Calculated properties

When C10H20O6 (space group #4) is calculated with r²SCAN+rVV10, the average atomic basin volume of carbon from Bader analysis is 7.3 Å3, the average atomic basin volume of hydrogen from Bader analysis is 5.7 Å3 and the average atomic basin volume of oxygen from Bader analysis is 15.2 Å3.

When SrCo2P4 (space group I4/mmm) is calculated with r2SCAN, the average atomic basin volume of strontium from Bader analysis is 17.7 Å3, the average atomic basin volume of cobalt from Bader analysis is 12.9 Å3 and the average atomic basin volume of phosphorus from Bader analysis is 18.0 Å3.

We ran r²SCAN+U+rVV10 on CsTl2CrCl6 (space group #14) and found that its average atomic basin volume of cesium from Bader analysis is 38.8 Å3, its average atomic basin volume of thallium from Bader analysis is 31.5 Å3, its average atomic basin volume of chromium from Bader analysis is 9.2 Å3 and its average atomic basin volume of chlorine from Bader analysis is 30.1 Å3.

We ran r²SCAN+rVV10 on C19H24N4O2 (space group P1) and found that its average atomic basin volume of carbon from Bader analysis is 9.7 Å3, its average atomic basin volume of hydrogen from Bader analysis is 6.1 Å3, its average atomic basin volume of oxygen from Bader analysis is 16.1 Å3 and its average atomic basin volume of nitrogen from Bader analysis is 14.1 Å3.

When K7BaLu2B15O30 (space group #155) is calculated with r2SCAN, the average atomic basin volume of potassium from Bader analysis is 20.5 Å3, the average atomic basin volume of barium from Bader analysis is 26.5 Å3, the average atomic basin volume of lutetium from Bader analysis is 12.4 Å3, the average atomic basin volume of boron from Bader analysis is 1.6 Å3 and the average atomic basin volume of oxygen from Bader analysis is 17.1 Å3.

When YPt2In2 (space group P4/nmm) is calculated with r2SCAN, the average atomic basin volume of yttrium from Bader analysis is 16.8 Å3, the average atomic basin volume of platinum from Bader analysis is 25.8 Å3 and the average atomic basin volume of indium from Bader analysis is 19.3 Å3.

When BaPt5Au7 (space group #44) is calculated with r2SCAN, the average atomic basin volume of barium from Bader analysis is 22.2 Å3, the average atomic basin volume of platinum from Bader analysis is 17.7 Å3 and the average atomic basin volume of gold from Bader analysis is 18.8 Å3.

We ran r2SCAN on Ti2Ta2Mo (space group #12) and found that its average atomic basin volume of titanium from Bader analysis is 11.8 Å3, its average atomic basin volume of tantalum from Bader analysis is 20.7 Å3 and its average atomic basin volume of molybdenum from Bader analysis is 20.4 Å3.

We ran r²SCAN+U+rVV10 on Ti3SeBr7 (space group #143) and found that its average atomic basin volume of titanium from Bader analysis is 10.4 Å3, its average atomic basin volume of selenium from Bader analysis is 32.3 Å3 and its average atomic basin volume of bromine from Bader analysis is 33.4 Å3.

We ran r²SCAN+rVV10 on Cs3RbNa2Bi2 (space group P3m1) and found that its average atomic basin volume of cesium from Bader analysis is 44.6 Å3, its average atomic basin volume of rubidium from Bader analysis is 34.4 Å3, its average atomic basin volume of sodium from Bader analysis is 15.1 Å3 and its average atomic basin volume of bismuth from Bader analysis is 79.3 Å3.

We ran r2SCAN on NbRu2Au (space group #123) and found that its average atomic basin volume of niobium from Bader analysis is 12.2 Å3, its average atomic basin volume of ruthenium from Bader analysis is 15.4 Å3 and its average atomic basin volume of gold from Bader analysis is 17.6 Å3.

We ran r²SCAN+rVV10 on ordered CsI0.75Cl0.25 (space group #65) and found that its average atomic basin volume of cesium from Bader analysis is 41.9 Å3, its average atomic basin volume of iodine from Bader analysis is 62.8 Å3 and its average atomic basin volume of chlorine from Bader analysis is 43.5 Å3.

We ran r2SCAN on MgPt9In2 (space group P4/mmm) and found that its average atomic basin volume of magnesium from Bader analysis is 4.9 Å3, its average atomic basin volume of platinum from Bader analysis is 17.7 Å3 and its average atomic basin volume of indium from Bader analysis is 12.7 Å3.

When Ca9In4 (space group #87) is calculated with r2SCAN, the average atomic basin volume of calcium from Bader analysis is 18.7 Å3 and the average atomic basin volume of indium from Bader analysis is 64.0 Å3.

We ran r²SCAN+rVV10 on C24H20AlCl4P (space group #82) and found that its average atomic basin volume of aluminum from Bader analysis is 4.5 Å3, its average atomic basin volume of carbon from Bader analysis is 11.7 Å3, its average atomic basin volume of phosphorus from Bader analysis is 6.2 Å3, its average atomic basin volume of hydrogen from Bader analysis is 6.3 Å3 and its average atomic basin volume of chlorine from Bader analysis is 34.8 Å3.

When NaMn2VF8 (space group #65) is calculated with r²SCAN+U, the average atomic basin volume of sodium from Bader analysis is 7.9 Å3, the average atomic basin volume of manganese from Bader analysis is 10.2 Å3, the average atomic basin volume of vanadium from Bader analysis is 7.9 Å3 and the average atomic basin volume of fluorine from Bader analysis is 14.9 Å3.

We ran r2SCAN on Heusler LiAg2Sn and found that its average atomic basin volume of lithium from Bader analysis is 3.7 Å3, its average atomic basin volume of silver from Bader analysis is 22.6 Å3 and its average atomic basin volume of tin from Bader analysis is 23.6 Å3.

When ordered Hf0.5Ti1.5CS (space group #156) is calculated with r2SCAN, the average atomic basin volume of hafnium from Bader analysis is 11.8 Å3, the average atomic basin volume of titanium from Bader analysis is 8.8 Å3, the average atomic basin volume of carbon from Bader analysis is 13.8 Å3 and the average atomic basin volume of sulfur from Bader analysis is 19.5 Å3.

When Nd3Co4Sn13 (space group Pm-3n) is calculated with r2SCAN, the average atomic basin volume of neodymium from Bader analysis is 20.5 Å3, the average atomic basin volume of cobalt from Bader analysis is 15.3 Å3 and the average atomic basin volume of tin from Bader analysis is 24.4 Å3.

When Ca2Ag3InSn4 (space group P-4m2) is calculated with r2SCAN, the average atomic basin volume of calcium from Bader analysis is 16.3 Å3, the average atomic basin volume of silver from Bader analysis is 25.0 Å3, the average atomic basin volume of indium from Bader analysis is 24.4 Å3 and the average atomic basin volume of tin from Bader analysis is 29.7 Å3.

We ran r2SCAN on KZn(CO3)F (space group #188) and found that its average atomic basin volume of potassium from Bader analysis is 18.2 Å3, its average atomic basin volume of zinc from Bader analysis is 9.7 Å3, its average atomic basin volume of carbon from Bader analysis is 3.5 Å3, its average atomic basin volume of oxygen from Bader analysis is 14.4 Å3 and its average atomic basin volume of fluorine from Bader analysis is 15.4 Å3.

We ran r²SCAN+rVV10 on Ba3Sr2LaTe6 (space group #12) and found that its average atomic basin volume of barium from Bader analysis is 29.4 Å3, its average atomic basin volume of strontium from Bader analysis is 20.8 Å3, its average atomic basin volume of lanthanum from Bader analysis is 25.2 Å3 and its average atomic basin volume of tellurium from Bader analysis is 52.3 Å3.

We ran r2SCAN on Ca3Mg4Ga4 (space group #71) and found that its average atomic basin volume of calcium from Bader analysis is 15.8 Å3, its average atomic basin volume of magnesium from Bader analysis is 9.0 Å3 and its average atomic basin volume of gallium from Bader analysis is 43.8 Å3.

When Pd3InO6 (space group #65) is calculated with r2SCAN, the average atomic basin volume of palladium from Bader analysis is 13.5 Å3, the average atomic basin volume of indium from Bader analysis is 11.8 Å3 and the average atomic basin volume of oxygen from Bader analysis is 10.6 Å3.